Simulation summary

* mixed H/Cl-terminated Si(110), made from the one-H-per-top-Si-atom surface by replacing 7.2 H per nm² with Cl, removal of one surface atom as SiCl2(g), surface area of 1.25 nm² per cell: RPBE//r²SCAN+rVV10 (remark: not checked against measurements; an upper bound) removal energy (at the easiest site found, with any ligands taken from the surface) 2.21 eV
* Si0.5Ge0.5(100)-(2×1) with one H per dimer atom, at an adsorbed HF amount of 4.9 nm⁻², removal of one surface atom as GeF4(g), surface area of 1.23 nm² per cell: rev-vdW-DF2//r²SCAN+rVV10 (remark: not checked against measurements; a rebuilt layer, which a real surface needn't reach; an upper bound; one random arrangement of the alloy) removal energy (at the easiest site found, with any ligands taken from the surface) 4.78 eV
* originally adsorbate-free diamond(100) with rows of non-buckled dimers in 2×1 order, with 19.8 H nm⁻² added by adsorption, removal of one surface atom as CH2(g), surface area of 1.01 nm² per cell: rev-vdW-DF2//r²SCAN+rVV10 (remark: not checked against measurements; a rebuilt layer, which a real surface needn't reach; an upper bound; r2SCAN+rVV10's magnetism here may be an artefact) removal energy (at the easiest site found, with any ligands taken from the surface) 5.98 eV
* molybdenum (110) surface with a half-monolayer (2×1) oxygen overlayer in threefold hollow sites, after adsorption of 10.7 fluorine atoms per square nanometer, removal of one surface atom as MoF3(g), surface area of 1.12 nm² per cell: RPBE//r²SCAN+rVV10 (remark: not checked against measurements; a rebuilt layer, which a real surface needn't reach; an upper bound) removal energy (at the easiest site found, with any ligands taken from the surface) 1.20 eV
* hydroxylated α-cristobalite SiO2(101) with 4.9 single silanols per nm², after adsorption of 4.9 HF per nm², removal of one surface atom as SiF4(g), surface area of 1.63 nm² per cell: RPBE//r²SCAN+rVV10 (remark: not checked against measurements; an upper bound) removal energy (at the easiest site found, with any ligands taken from the surface) 4.02 eV
* W(110) + 14.2 O/nm² (adsorbed on the bare surface), removal of one surface atom as W(g), surface area of 0.85 nm² per cell: rev-vdW-DF2//r²SCAN+rVV10 (remark: not checked against measurements; an upper bound) removal energy (at the easiest site found, with any ligands taken from the surface) 11.33 eV
* initially bare TiN(100), after replacing 2.8 N per nm² by O, removal of one surface atom as Ti(g), 0.71 nm² cell: rev-vdW-DF2//r²SCAN+rVV10 (remark: not checked against measurements; an upper bound) removal energy (at the easiest site found, with any ligands taken from the surface) 7.94 eV
* initially bare m-HfO2(-111) at an oxygen replacement density of 6.9 nm⁻², with 2 F taking the place of each O, removal of one surface atom as HfF4(g), surface area of 1.31 nm² per cell: rev-vdW-DF2//r²SCAN+rVV10 (remark: not checked against measurements; an upper bound) removal energy (at the easiest site found, with any ligands taken from the surface) 3.94 eV
* initially bare m-ZrO2(-111) at an oxygen replacement density of 1.5 nm⁻², with 2 Br taking the place of each O, removal of one surface atom as ZrBr4(g), surface area of 1.33 nm² per cell: rev-vdW-DF2//r²SCAN+rVV10 (remark: not checked against measurements; an upper bound) removal energy (at the easiest site found, with any ligands taken from the surface) 7.70 eV
* previously adsorbate-free (110) face of rutile-structure TiO2 in which 2 bromine atoms take the place of each of 2.6 oxygen atoms per nm², removal of one surface atom as TiBr4(g), surface area of 1.15 nm² per cell: r²SCAN+rVV10 (remark: not checked against measurements; a rebuilt layer, which a real surface needn't reach; an upper bound; sensitive to the slab's thickness) removal energy (at the easiest site found, with any ligands taken from the surface) 4.20 eV
* Al(110) + 13.3 Cl/nm² (adsorbed on the bare surface), removal of one surface atom as AlCl3(g), surface area of 0.90 nm² per cell: r²SCAN+rVV10 (remark: not checked against measurements; a rebuilt layer, which a real surface needn't reach; an upper bound) removal energy (at the easiest site found, with any ligands taken from the surface) 0.91 eV
* Ir(111) + 5.2 Br/nm² (adsorbed on the bare surface), removal of one surface atom as Ir(g), surface area of 0.76 nm² per cell: rev-vdW-DF2//r²SCAN+rVV10 (remark: not checked against measurements; an upper bound) removal energy (at the easiest site found, with any ligands taken from the surface) 8.29 eV
* bare GaAs(110) following chlorine adsorption, 17.7 × 10¹⁴ cm⁻² Cl added, removal of one surface atom as AsCl3(g), surface area of 1.35 nm² per cell: HSE06//r²SCAN+rVV10 (remark: not checked against measurements; a rebuilt layer, which a real surface needn't reach; an upper bound) removal energy (at the easiest site found, with any ligands taken from the surface) -0.38 eV
* initially bare α-Al2O3(0001), after adsorbing 7.3 HCl per nm², removal of one surface atom as AlCl3(g), 1.37 nm² cell: r²SCAN+rVV10 (remark: not checked against measurements; a rebuilt layer, which a real surface needn't reach; an upper bound) removal energy (at the easiest site found, with any ligands taken from the surface) 1.18 eV
* Br adsorbed on clean Ge(100)-p(2×2) with tilted dimers, 6.3 atoms/nm², removal of one surface atom as GeBr2(g), surface area of 1.28 nm² per cell: r²SCAN+rVV10 (remark: not checked against measurements; an upper bound) removal energy (at the easiest site found, with any ligands taken from the surface) 3.82 eV
* HCl-adsorbed bixbyite Y2O3(111) (9.3 HCl/nm², initially bare), removal of one surface atom as H2O(g), surface area of 1.94 nm² per cell: rev-vdW-DF2//r²SCAN+rVV10 (remark: not checked against measurements; a rebuilt layer, which a real surface needn't reach; an upper bound) removal energy (at the easiest site found, with any ligands taken from the surface) 0.74 eV
* initially adsorbate-free β-Ga2O3(010) surface in a rearranged configuration, at an adsorbed HCl loading of 2.9/nm², removal of one surface atom as H2O(g), surface area of 1.37 nm² per cell: rev-vdW-DF2//r²SCAN+rVV10 (remark: not checked against measurements; an upper bound) removal energy (at the easiest site found, with any ligands taken from the surface) 1.86 eV
* 4H-SiC(0001), with one OH on each top Si atom, removal of one surface atom as Si(g), surface area of 0.98 nm² per cell: rev-vdW-DF2//r²SCAN+rVV10 (remark: not checked against measurements; an upper bound; on the hexagonally stacked one of this polytype's two terraces) removal energy (at the easiest site found, with any ligands taken from the surface) 11.40 eV
* Cu(110) + 5.6 Br/nm² (adsorbed on the bare surface), removal of one surface atom as Cu(g), surface area of 0.72 nm² per cell: r²SCAN+rVV10 (remark: not checked against measurements; an upper bound) removal energy (at the easiest site found, with any ligands taken from the surface) 4.59 eV
* MgO(100), starting from the clean surface, with 2.8 O per nm² each exchanged for 2 Br, removal of one surface atom as MgBr2(g), surface area of 1.41 nm² per cell: r²SCAN+rVV10 (remark: not checked against measurements; a rebuilt layer, which a real surface needn't reach; an upper bound) removal energy (at the easiest site found, with any ligands taken from the surface) 2.67 eV
* AlN(0001), with NH2 on three in four of the top Al atoms and NH3 on the rest, after replacing 6.0 NH2 per nm² by Br, removal of one surface atom as AlBr3(g), 1.00 nm² cell: r²SCAN+rVV10 (remark: not checked against measurements; a rebuilt layer, which a real surface needn't reach; an upper bound; the polar slab has an unscreened field) removal energy (at the easiest site found, with any ligands taken from the surface) 3.91 eV
* bare RuAl(110) following hydrogen adsorption, 8.0 × 10¹⁴ cm⁻² H added, removal of one surface atom as Ru(g), surface area of 1.00 nm² per cell: RPBE//r²SCAN+rVV10 (remark: not checked against measurements; an upper bound; r2SCAN+rVV10's magnetism here may be an artefact) removal energy (at the easiest site found, with any ligands taken from the surface) 6.72 eV
* initially clean amorphous InGaZnO4 after adsorption of 7.7 HCl/nm², removal of one surface atom as ZnCl2(g), surface area of 1.16 nm² per cell: r²SCAN+rVV10 (remark: not checked against measurements; a rebuilt layer, which a real surface needn't reach; an upper bound; one patch of a glass that a learned potential made) removal energy (at the easiest site found, with any ligands taken from the surface) 2.25 eV
* Rh(100) + 20.9 O/nm² (adsorbed on the bare surface), removal of one surface atom as Rh(g), surface area of 1.15 nm² per cell: RPBE//r²SCAN+rVV10 (remark: not checked against measurements; a rebuilt layer, which a real surface needn't reach; an upper bound; its electronic state is in doubt; r2SCAN+rVV10's magnetism here may be an artefact; this coverage is unstable against its neighbours, or a lower structure was missed) removal energy (at the easiest site found, with any ligands taken from the surface) 5.16 eV